We ran r²SCAN+U on rhombohedral CrF3 (chromium(III) fluoride) in R-3c and found that its mean atomic volume is 12 Å³/atom.
We ran r²SCAN+rVV10 on tetragonal Hf5BN4 in I4/m and found that its mean atomic volume is 12 Å³/atom.